[LAK on r2SCAN geometries] In-Ga-Zn oxide (amorphous, 3:1:2 metal atomic ratio), Zn atom (bonded to 4 O; 3.03 Å from the defect) at an O vacancy (charge +2; the missing O was bonded to 1 In, 1 Ga and 2 Zn; nearest metals Ga at 1.9 Å, In at 2.4 Å, Zn at 2.4 Å, Zn at 2.9 Å and Zn at 3.0 Å) (remark: such values missed their lab check; a learned potential made the glass; includes a lasting rearrangement of the glass): ⁶⁷Zn quadrupole coupling C_Q (eQV_zz/h) = 25.2 MHz
[rev-vdW-DF2 + harmonic transition-state theory] inward migration of atomic oxygen at the (110) surface of copper, O areal density 1.8 nm⁻², from the energetically preferred site in the top 2.15 Å to that 2.15–4.3 Å below the surface: rate constant at 200 °C expressed as log₁₀(k/s⁻¹) = 5.6, rate constant at 300 °C expressed as log₁₀(k/s⁻¹) = 6.8, rate constant at 400 °C expressed as log₁₀(k/s⁻¹) = 7.7
[scalar-relativistic r2SCAN] an isolated pair of neutral Sb and Tl atoms, lowest electronic state found, spin-unrestricted: net number of unpaired electrons at 1 Å = 0.00, net number of unpaired electrons at 1.1 Å = 0.00, net number of unpaired electrons at 1.2 Å = 0.00, net number of unpaired electrons at 1.3 Å = 0.00, net number of unpaired electrons at 1.4 Å = 0.00, net number of unpaired electrons at 1.5 Å = 0.00
[HSE] an N dangling bond (backed by three Ga) with added H near the interface of SiO2 on the polar faces of GaN, 1.0 Å into the GaN from interface 2, the N face, (000-1), of GaN against SiO2 (remark: one site in one model): net spin moment, q = 0 = 0.00 μB
[HSE] ScCo2Si2 in No. 139, relaxed using the r2SCAN functional: ρ₀λ product along a (constant mean free path approximation) = 19.8 ×10⁻¹⁶ Ω m², c-axis ρ₀λ figure of merit in the constant-mean-free-path approximation = 9.94 ×10⁻¹⁶ Ω m², constant-mean-free-path ρλ (harmonic mean over the three principal axes) = 14.9 ×10⁻¹⁶ Ω m²
[HSE06 on r2SCAN+rVV10 geometries] anatase-phase TiO2 in which zirconium replaces 1 of the titanium atoms in 16 formula units, relaxed to zero stress (remark: the same calculation in r2SCAN+rVV10 missed its lab check; these methods wrongly put other TiO2 phases below rutile): E_rel (rutile reference) = -95.0 meV per formula unit
[LAK ΔSCF on r2SCAN geometries] amorphous In-Ga-Zn oxide (In:Ga:Zn = 1:1:2), metal with a share of the trapped electrons at interstitial H (charge -1; with two electrons trapped on metals) (remark: not checked against measurements; a learned potential made the glass; without the cell's charged background, about 0.2 eV higher per unit of positive charge; some sites may ionize in a larger cell; some sites include a lasting rearrangement of the glass; most sites are probably less stable than at charge +1): mean shift in Zn 2p core-electron binding energy (ΔCEBE) across 8 sites where the atom is zinc, measured from that element's average in the defect-free film = 0.00 eV, lowest Zn 2p binding energy shift among 8 Zn sites with respect to the Zn average in the defect-free film = -0.30 eV, Zn 2p core-level binding energy shift relative to the Zn average in the defect-free film (maximum over 8 sites where the atom is Zn) = 0.28 eV
[r²SCAN] a-InGaZnO4 at a low density of 4.75 g/cm³, Zn atom (bonded to 4 O; 3.34 Å from the defect) at an O vacancy (charge +2; the missing O was bonded to 1 In, 1 Ga and 1 Zn; nearest metals Zn at 2.0 Å, In at 2.3 Å, Ga at 2.9 Å, Zn at 3.2 Å and Ga at 3.3 Å) (remark: not checked against measurements; a learned potential made the glass; without the cell's charged background, about 0.2 eV higher per unit of positive charge; with the core hole its sign may differ): Zn 1s BE shift (initial state only) vs. mean Zn BE of the defect-free film = 0.14 eV, initial-state Zn 1s core-level shift (CLS) from the same atom's binding energy in the pristine structure = 0.05 eV
[RPBE-D3//r2SCAN+rVV10] atomic F adsorbed on bare tetragonal SrTiO3(001), TiO2-ended, θ = 0.83 nm⁻² (remark: not checked against measurements; a self-trapped state could be lower; the gap nearly closes, so it's sensitive to the cell and method; the real surface's reconstruction is left out): adsorption energy (negative if bound) = -3.55 eV, ΔE_ads relative to ½ F2(g) = -2.57 eV
[r2SCAN+rVV10] polar orthorhombic (Pca21) HfO2 with Ca on 3.12% of the cation sites and compensating vacancies on 1.56% of the O sites, (111) film at +3% biaxial strain, one quasi-random Hf31CaO63 cell, uniform polarization reversal with oxygen crossing the cation planes, through Pbcm: anion switching displacement relative to the cations (mean) = 0.804 angstrom, path-averaged effective charge of an anion = -2.03 e
[HSE] 4H-SiC in No. 186, interstitial phosphorus: shortest P–C bond length, q = +3 = 1.80 angstrom, shortest P–C bond length, q = +1 = 1.78 angstrom, shortest P–C bond length, q = -1 = 1.75 angstrom
[HSE] Si dangling bond bonded to two Si atoms and one O atom near the SiO2/strained Si0.75Ge0.25(001) interface, Si0.75Ge0.25 at the in-plane lattice constant of Si, depth in Si0.75Ge0.25 = 0.8 Å, relative to interface 2 (remark: one site in one model): net spin moment, q = 0 = 1 μB, shortest bond length of the Si atom, to O, charge state 0 = 1.634 angstrom, atomic charge of Si in the intrinsic atomic orbital basis, charge state 0 = 0.55 e, maximum Hirshfeld spin moment on a single atom (Si), charge state 0 = 0.53 μB
[LAK ΔSCF on r2SCAN geometries] In-Ga-Zn oxide (amorphous, 2:1:3 metal atomic ratio), Ga atom (neighbours O at 1.83, 1.88 and 1.88 Å; H at 1.58 Å; nearest metal Zn at 2.89 Å; 1.58 Å from the defect) at an O vacancy holding one H (charge +1; as H on metal; the missing O was bonded to 1 In, 2 Ga and 1 Zn; nearest metals Ga at 1.8 Å, Zn at 2.0 Å, Ga at 2.3 Å, In at 2.6 Å and In at 3.3 Å) (remark: not checked against measurements; a learned potential made the glass; without the cell's charged background, about 0.2 eV higher per unit of positive charge): Ga 2p binding energy relative to the average for gallium in the defect-free film = 0.07 eV
[RPBE] Sb5 cluster on Ta(110), putative global minimum, unreacted with the surface (remark: the same calculation in r2SCAN+rVV10 missed its lab check): −E_form per atom of the adsorbed cluster, relative to isolated adatoms (positive = stable) = -0.02 eV, energy to remove one atom from the cluster as an isolated adatom = 0.03 eV, cluster binding energy per atom with respect to atoms in vacuum (> 0 if bound) = 3.98 eV, fragmentation energy into adsorbed clusters of 3 and 2 atoms = 0.02 eV
[r²SCAN] bixbyite In2O3 in Ia-3, Ga on In's site next to interstitial H, charge +1, C1 symmetry, atom: the defect's H, with 1 O as neighbours: Einstein frequency along the stiffest axis (all other atoms fixed) = 3277 cm-1, Einstein wavenumber along the intermediate principal axis (all other atoms fixed) = 1002 cm-1, Einstein wavenumber along the softest principal axis (all other atoms fixed) = 886 cm-1
[scalar-relativistic PBE0] isolated neutral Zn–Ru atom pair, lowest-lying state found, measured from the free-atom dissociation limit (remark: not checked against measurements): interaction energy at a separation of 2.2 Å = -0.122 eV, interaction energy at a separation of 2.4 Å = -0.486 eV